Computed values

gas-phase dissociative ionization e⁻ + GaMe(OSiH3) → Ga(OSiH3)⁺ + CH3 + 2 e⁻ by CCSD(T)//ωB97X-D3(BJ) (remark: not checked against measurements) => thermodynamic threshold energy at 0 K 10.47 eV
gas-phase dissociative ionization e⁻ + RhCp(C2H4) → Rh(C2H4)⁺ + Cp + 2 e⁻ by B2GP-PLYP-D3(BJ)//ωB97X-D3(BJ) (remark: not checked against measurements) => thermodynamic threshold energy at 0 K 10.69 eV